{"formula": "SrYCo4C4", "sg": "F222", "case": "-3% biaxial strain in the (001) plane", "xc": "PET-OMat-S (machine-learned potential)", "E_strain [meV per atom]": 15.29, "average in-plane stress (σ_xx + σ_yy)/2 (tensile > 0) [GPa]": -7.035}
{"formula": "FeCoB₂", "sg": "Pmc2₁, orthorhombic", "case": "+0.8% uniaxial strain along [001]", "xc": "MACE-MPA-0 (machine-learned potential)", "E_strain [meV per atom]": 0.409, "axial stress under uniaxial loading (tensile positive) [GPa]": 2.112}
{"formula": "LaBN₂", "sg": "P1̄, triclinic", "case": "+1.5% biaxial strain in the (010) plane", "xc": "MACE-MPA-0 (machine-learned potential)", "E_strain [meV per atom]": 3.985, "average in-plane stress (σ_xx + σ_yy)/2 (tensile > 0) [GPa]": 3.192}
{"formula": "Hf₄Zr₃Sn", "sg": "Pmm2, orthorhombic", "case": "-0.5% uniaxial strain along [010]", "xc": "MACE-MPA-0 (machine-learned potential)", "E_strain [meV per atom]": 0.231, "axial stress under uniaxial loading (tensile positive) [GPa]": -0.653}
{"formula": "Li4TeO5", "sg": "P-1", "case": "-4.5% biaxial strain in the (010) plane", "xc": "MACE-MPA-0 (machine-learned potential)", "E_strain [meV per atom]": 25.27, "average in-plane stress (σ_xx + σ_yy)/2 (tensile > 0) [GPa]": -9.830}
{"formula": "Al4SbAs3", "sg": "P-43m", "case": "+1.5% biaxial strain in the (001) plane", "xc": "DFT (PBE)", "E_strain [meV per atom]": 3.271, "average in-plane stress (σ_xx + σ_yy)/2 (tensile > 0) [GPa]": 1.395}
{"formula": "ordered WSe₁.₇₅Te₀.₂₅", "sg": "P3m1, trigonal", "case": "-3.6% biaxial strain in the (0001) plane, other dimensions held", "xc": "GFN1-xTB (tight binding)", "E_strain [meV per atom]": 34.41, "average in-plane stress (σ_xx + σ_yy)/2 (tensile > 0) [GPa]": -8.894}
{"formula": "ordered Mg₀.₇₅Cd₀.₂₅Te", "sg": "P4̄3m, cubic", "case": "+3.38% shear strain between [001] and [110]", "xc": "DFT (PBE)", "E_strain [meV per atom]": 2.185, "tangential stress [GPa]": 0.596}
{"formula": "AgCuO", "sg": "Cmcm, orthorhombic", "case": "+3% biaxial strain in the (100) plane, other dimensions held", "xc": "PET-OMat-S (machine-learned potential)", "E_strain [meV per atom]": 7.703, "average in-plane stress (σ_xx + σ_yy)/2 (tensile > 0) [GPa]": 2.502}
{"formula": "tetragonal perovskite BaTiO₃", "case": "+3% biaxial strain in the (110) plane", "xc": "DFT (PBE)", "E_strain [meV per atom]": 15.60, "average in-plane stress (σ_xx + σ_yy)/2 (tensile > 0) [GPa]": 6.061}
{"formula": "Hf3ZrO8", "sg": "P-4m2", "case": "+3% biaxial strain in the (110) plane", "xc": "DFT (PBE)", "E_strain [meV per atom]": 20.87, "average in-plane stress (σ_xx + σ_yy)/2 (tensile > 0) [GPa]": 9.472}
{"formula": "Zr5CN4", "sg": "C2/m", "case": "+3% biaxial strain in the (100) plane, other dimensions held", "xc": "MACE-MPA-0 (machine-learned potential)", "E_strain [meV per atom]": 37.40, "average in-plane stress (σ_xx + σ_yy)/2 (tensile > 0) [GPa]": 14.78}
{"formula": "InGa₂Sb₂As", "sg": "P3m1, trigonal", "case": "+1% biaxial strain in the (11-20) plane, other dimensions held", "xc": "MACE-MPA-0 (machine-learned potential)", "E_strain [meV per atom]": 2.064, "average in-plane stress (σ_xx + σ_yy)/2 (tensile > 0) [GPa]": 1.080}
{"formula": "Fe₉PtPd₂", "sg": "P4/mmm, tetragonal", "case": "+1% biaxial strain in the (001) plane", "xc": "MACE-MPA-0 (machine-learned potential)", "E_strain [meV per atom]": 0.336, "average in-plane stress (σ_xx + σ_yy)/2 (tensile > 0) [GPa]": 0.375}
{"formula": "ordered Hf₀.₅Ti₀.₅O₂", "sg": "Pc, monoclinic", "case": "-0.5% biaxial strain in the (001) plane", "xc": "PET-OMat-S (machine-learned potential)", "E_strain [meV per atom]": 0.518, "average in-plane stress (σ_xx + σ_yy)/2 (tensile > 0) [GPa]": -1.548}
{"formula": "rutile TiO₂", "sg": "P4₂/mnm, tetragonal", "case": "+4.5% shear strain between [100] and [001]", "xc": "GFN1-xTB (tight binding)", "E_strain [meV per atom]": 5.992, "tangential stress [GPa]": 4.601}
{"formula": "ordered Ge₀.₁₂₅Si₀.₈₇₅", "sg": "Cm, monoclinic", "case": "+2.4% biaxial strain in the (001) plane", "xc": "DFT (PBEsol)", "E_strain [meV per atom]": 12.94, "average in-plane stress (σ_xx + σ_yy)/2 (tensile > 0) [GPa]": 4.122}
{"formula": "ZnTe", "sg": "P6₃mc, hexagonal", "case": "+2% biaxial strain in the (0001) plane", "xc": "DFT (LDA)", "E_strain [meV per atom]": 6.800, "average in-plane stress (σ_xx + σ_yy)/2 (tensile > 0) [GPa]": 1.898}
{"formula": "ordered Sn₀.₂₅Si₀.₇₅O₂", "sg": "Pmmm, orthorhombic", "case": "+2% biaxial strain in the (001) plane", "xc": "DFT (PBEsol)", "remark": "doubtful", "E_strain [meV per atom]": 15.65}
{"formula": "TiWTe₈", "sg": "P422, tetragonal", "case": "+1.2% biaxial strain in the (001) plane", "xc": "MACE-MPA-0 (machine-learned potential)", "E_strain [meV per atom]": 2.451, "average in-plane stress (σ_xx + σ_yy)/2 (tensile > 0) [GPa]": 1.069}
{"formula": "Ga₅AlP₅As", "sg": "Cm, monoclinic", "case": "-0.5% biaxial strain in the (001) plane", "xc": "MACE-MPA-0 (machine-learned potential)", "E_strain [meV per atom]": 0.395, "average in-plane stress (σ_xx + σ_yy)/2 (tensile > 0) [GPa]": -0.617}
{"formula": "CoFe", "sg": "P6̄m2, hexagonal", "case": "-1.5% biaxial strain in the (0001) plane, other dimensions held", "xc": "SevenNet-l3i5 (machine-learned potential)", "E_strain [meV per atom]": 10.35, "average in-plane stress (σ_xx + σ_yy)/2 (tensile > 0) [GPa]": -11.24}
{"formula": "In₃Se₂S", "case": "2D form, +0.5% biaxial strain in its plane", "xc": "DFT (r2SCAN)", "E_strain [meV per atom]": 0.365, "mean in-plane 2D stress (positive = tensile) [N/m]": 0.377}
{"formula": "Zr2TaMoC4", "sg": "C2/m", "case": "+3% biaxial strain in the (100) plane, other dimensions held", "xc": "PET-OMat-S (machine-learned potential)", "E_strain [meV per atom]": 39.73, "average in-plane stress (σ_xx + σ_yy)/2 (tensile > 0) [GPa]": 17.00}
{"formula": "HfTeF2", "sg": "P4/mmm", "case": "+2% biaxial strain in the (001) plane, other dimensions held", "xc": "DFT (PBEsol)", "E_strain [meV per atom]": 12.08, "average in-plane stress (σ_xx + σ_yy)/2 (tensile > 0) [GPa]": 4.261}
{"formula": "PtSe2", "case": "sheet, +1.2% biaxial strain in its plane", "xc": "DFT (r2SCAN)", "E_strain [meV per atom]": 3.412, "mean in-plane 2D stress (positive = tensile) [N/m]": 1.205}
{"formula": "ilmenite-type ZnTiO₃", "case": "-1.2% biaxial strain in the (11-20) plane", "xc": "MACE-MPA-0 (machine-learned potential)", "E_strain [meV per atom]": 2.640, "average in-plane stress (σ_xx + σ_yy)/2 (tensile > 0) [GPa]": -3.339}
{"formula": "ordered Si₀.₂₅Ge₀.₇₅", "sg": "P6̄m2, hexagonal", "case": "-1% uniaxial strain along [1-100]", "xc": "AM05", "E_strain [meV per atom]": 0.968, "axial stress under uniaxial loading (tensile positive) [GPa]": -1.371}
{"formula": "CdGeN₂", "sg": "P3m1, trigonal", "case": "+1% biaxial strain in the (10-10) plane", "xc": "MACE-MPA-0 (machine-learned potential)", "E_strain [meV per atom]": 1.919, "average in-plane stress (σ_xx + σ_yy)/2 (tensile > 0) [GPa]": 2.200}
{"formula": "TiGeSi2O8", "sg": "Immm", "case": "-2% biaxial strain in the (100) plane", "xc": "MACE-MPA-0 (machine-learned potential)", "E_strain [meV per atom]": 10.17, "average in-plane stress (σ_xx + σ_yy)/2 (tensile > 0) [GPa]": -9.280}
{"formula": "ordered In₀.₂₅Ga₀.₇₅Sb", "sg": "P4̄3m, cubic", "case": "-1.5% biaxial strain in the (111) plane", "xc": "B3LYP", "remark": "doubtful: it includes the strain energy of another functional's geometry", "E_strain [meV per atom]": 10.04}
{"formula": "ZrPCl", "sg": "P3m1", "case": "+2.4% biaxial strain in the (0001) plane", "xc": "PBE+D3(BJ)", "E_strain [meV per atom]": 8.757, "average in-plane stress (σ_xx + σ_yy)/2 (tensile > 0) [GPa]": 2.744}